Computed values

We ran r²SCAN+rVV10 on Ga2TeS2 in I41md and found that its E_above_hull is 0.0 meV/atom, its E<sub>coh</sub> per atom is 3.63 eV per atom, its ρ is 4.34 g/cm3 and its formation energy with SOC is -0.687 eV per atom. When LaCoGa in #14 is calculated with DFT-r2SCAN, the 5d-projected local density of states at the Fermi level per eV per lanthanum atom is 0.41, the 4f-projected local density of states at the Fermi level per eV per lanthanum atom is 0.084, the 3d-projected local density of states at the Fermi level per eV per cobalt atom is 0.67, the 4s-projected local density of states at the Fermi level per eV per gallium atom is 0.030 and the 4p-projected local density of states at the Fermi level per eV per gallium atom is 0.55. We ran DFT-r2SCAN on Nb<sub>5</sub>Ru<sub>6</sub>Pd in #71 and found that its bare intraband plasma frequency ħω_p is 2.55 eV, its lowest unscreened intraband plasma energy over electric-field directions is 2.35 eV, its energy of the lowest plasmon mode is 10.77 eV, its solar absorptance of an opaque sample is 39 %, its VLT (10 nm film) is 10 % and its width of the energy range where the principal components of Re ε differ in sign is 0.00 eV. When Na<sub>3</sub>SrEu<sub>2</sub>Bi<sub>3</sub> in #38 is calculated with r²SCAN+rVV10, the average Bader charge of Na is 0.77 e, the average Bader charge of Sr is 1.36 e, the average Bader charge of Eu is 1.23 e and the average Bader charge of Bi is -2.04 e. We ran DFT-r2SCAN on SrLa8Co2 in C2/m and found that its density of states at the Fermi level is 0.90 per eV per atom. When Sc<sub>4</sub>Ir<sub>3</sub>Ga in #123 is calculated with DFT-r2SCAN, the real part of the relative permittivity at 633 nm is -5.8 and the imaginary part of the relative permittivity at 633 nm is 11. When Hf3Zr3TaN8 in R-3m is calculated with DFT-r2SCAN, the absorption cross section per particle volume (C<sub>abs</sub>/V) for a small sphere immersed in water, 400 to 700 nm is 40 μm²/μm³ and the absorption cross section per particle volume (C<sub>abs</sub>/V) for a small sphere immersed in water, 700 to 1350 nm is 4.2 μm²/μm³. When ScPd<sub>3</sub>Ga<sub>3</sub> in #148 is calculated with DFT-r2SCAN, the density of states at the Fermi level is 0.28 per eV per atom. When ScTi<sub>2</sub>Se<sub>4</sub> in #12 is calculated with DFT-r2SCAN, the average Bader charge of Sc is 1.73 e, the average Bader charge of Ti is 1.52 e and the average Bader charge of Se is -1.19 e. When Ba3SeS2 in P-3m1 is calculated with r²SCAN+rVV10, the average Bader charge of Ba is 1.45 e, the average Bader charge of Se is -1.43 e and the average Bader charge of S is -1.47 e. We ran r²SCAN+rVV10 shifted to the HSE06 gap on C<sub>18</sub>H<sub>22</sub>N<sub>8</sub>O<sub>2</sub>S<sub>2</sub> in #2 and found that its direct absorption onset at α = 1 μm⁻¹ is 4.29 eV, its calculated onset–gap separation (E<sub>onset</sub> − E<sub>gap</sub>) is 0.10 eV, its direct absorption onset at α = 10 μm⁻¹ is 4.30 eV, its direct contribution to the absorption coefficient at 589 nm is 0.00 per μm and its ideal solar cell efficiency for a 0.5 μm thick absorber with direct absorption only is 0.0 %. When Pd<sub>3</sub>Au<sub>2</sub>Bi in #65 is calculated with DFT-r2SCAN, the average Bader charge of Pd is -0.09 e, the average Bader charge of Au is -0.23 e and the average Bader charge of Bi is 0.72 e.